orthorhombic magnesium orthogermanate (Mg₂GeO₄) (Fddd, No. 70), neutral germanium vacancy defect (VGe), 28 atoms per supercell | PBEsol+D3(BJ) | total magnetization of the cell 4 μ_B | maximum spin magnetic moment on a single atom 0.750 μ_B
hexagonal AuSiY (P6₃mc, No. 186), neutral yttrium vacancy defect (VY), 24 atoms per supercell | r2SCAN | average outward displacement of the defect's nearest neighbors -0.020 Å | maximum host-atom displacement 0.086 Å